Q: What does RPBE//rev-vdW-DF2 give for Ru(acac)2(CO)2* → Ru(acac)(CO)2* + acac* on Ru(0001) with 5.0 CH3 nm⁻² preadsorbed (1.59 nm² cell, acac: acetylacetonate) (remark: any barrier to entering the layer is left out)?
A: The energy of the transition state relative to the gas-phase reactant is 3.50 eV.

Q: What does optB88-vdW//rev-vdW-DF2 give for the reaction Mo(CH2CHCH2)4* → Mo(CH2CHCH2)3(CH2CHCH)* + H* on Mo(110) precovered with 11.4 H per nm² (1.75 nm² cell) (remark: the same calculation in rev-vdW-DF2 missed its lab check on clean surfaces' barriers; any barrier to entering the layer is left out)?
A: The energy of the transition state relative to the gas-phase reactant is -0.96 eV.

Q: What does RPBE//rev-vdW-DF2 give for the reaction Ir(MeCp)(chd)* → Ir(cyclo[CH2CHCHCHCHCH])(MeCp)* + H* on Ir(111) precovered with 5.6 CO per nm² (1.61 nm² cell, chd: 1,3-cyclohexadiene) (remark: any barrier to entering the layer is left out)?
A: The energy of the transition state relative to the gas-phase reactant is 0.76 eV.

Q: What does rev-vdW-DF2 give for the reaction SiH3N(CH3)2* → N(CH3)2* + SiH3* on Si-terminated NbSi2(10-12) precovered with 3.9 CH3O per nm² (surface cell area 1.53 nm²) (remark: this method missed its lab check on clean surfaces' barriers; only an estimate, as no saddle converged; further bonds break past the saddle)?
A: The energy of the transition state relative to the gas-phase reactant is -1.05 eV and the energy of the transition state less that on the clean surface, both relative to the gas is 0.35 eV.

Task: estimate the RPBE//rev-vdW-DF2 result for the reaction ScCp2Cl* → ScCpCl* + (Cp)* on Al/Sc-terminated Al3Sc(111) precovered with 3.4 CH3CH(CH2)CH3 per nm² (2.03 nm² cell) (remark: DFT didn't follow the whole path).
Answer: energy of the transition state relative to the gas-phase reactant 5.79 eV

Task: estimate the r2SCAN+rVV10//rev-vdW-DF2 result for the reaction CH3CH2OH* → CH2CH2OH* + H* on Rh(111) precovered with 1.9 acac per nm² (1.57 nm² cell, acac: acetylacetonate) (remark: the same calculation in rev-vdW-DF2 missed its lab check on clean surfaces' barriers; any barrier to entering the layer is left out; the slab's lower magnetic state isn't used).
Answer: energy of the transition state relative to the gas-phase reactant -0.44 eV

Task: estimate the rev-vdW-DF2 result for the reaction H2* → 2 H* on Si-terminated Mo3Si(110) precovered with 17.7 H per nm² (surface cell area 1.35 nm²) (remark: this method missed its lab check on clean surfaces' barriers; the layer rearranges into a higher form than its reference, and a lower one may exist; the search may have missed a lower arrangement of the layer).
Answer: energy of the transition state relative to the gas-phase reactant 0.33 eV and energy of the transition state less that on the clean surface, both relative to the gas 0.46 eV

Task: estimate the optB88-vdW//rev-vdW-DF2 result for the reaction Ru(chd)(CO)3* → Ru(CO)3* + chd* on Al-terminated RuAl(100) precovered with 22.3 Ru per nm² (1.61 nm² cell, chd: 1,3-cyclohexadiene) (remark: the same calculation in rev-vdW-DF2 missed its lab check on clean surfaces' barriers; the barrier may be too high, as the path starts above the reactants' lowest state; the program warned about an electronic state; the search may have missed a lower arrangement of the layer).
Answer: energy of the transition state relative to the gas-phase reactant -4.77 eV

Task: estimate the r2SCAN+rVV10//rev-vdW-DF2 result for the reaction Cu(P(CH3)3)(acac)* → Cu(CH3C(O)CHC(CH2)O)(P(CH3)3)* + H* on Al-terminated θ-CuAl2(001) precovered with 21.9 Cu per nm² (1.83 nm² cell, acac: acetylacetonate) (remark: the same calculation in rev-vdW-DF2 missed its lab check on clean surfaces' barriers; the surface itself rearranges; counts from the reactant's rearranged layer; the top may be too high, as its layer is in a higher form than the reactant's; the layer is metastable).
Answer: energy of the transition state relative to the gas-phase reactant -2.53 eV

Q: What does RPBE//rev-vdW-DF2 give for the reaction Si3H8* → SiH3SiH2SiH2* + H* on Si-terminated C54-TiSi2(111) precovered with 10.3 CH3 per nm² (1.36 nm² cell) (remark: the layer has a lower arrangement that the search missed; the surface itself rearranges; the layer rearranges into a lower form than its reference; may include a further rebuilding of the surface; the barrier may be too low, as DFT didn't follow the whole path)?
A: The energy of the transition state relative to the gas-phase reactant is 2.38 eV.

Task: estimate the RPBE//rev-vdW-DF2 result for bond scission in Si2Cl6* yielding SiCl2SiCl3* + Cl* on Si-terminated NiSi2(111) after adsorption of an additional 15.6 Si atoms nm⁻² (surface cell area 1.15 nm²).
Answer: energy of the transition state relative to the gas-phase reactant 1.51 eV

Task: estimate the RPBE//rev-vdW-DF2 result for the splitting of adsorbed SiCl4 into adsorbed SiCl3 and one Cl adatom on the Si-terminated (112) face of tetragonal WSi2 precovered with chlorine at an areal density of 8.0 atoms/nm² (surface cell area 1.24 nm²) (remark: the layer has a lower arrangement that the search missed; the barrier may be too high, as the path starts above the reactants' lowest state; the surface itself rearranges; the layer rearranges into a higher form than its reference, and a lower one may exist; may include a further rebuilding of the surface).
Answer: energy of the transition state relative to the gas-phase reactant 4.71 eV